Simulation summary

atomic F coadsorbed with a pre-existing C₂H₅ adlayer (2.9 nm⁻²) on Al-terminated Al₃Ta(110), surface cell area 1.4 nm²
functional: rev-vdW-DF2
shortest F–Al bond length between adsorbate and surface: 1.90 Å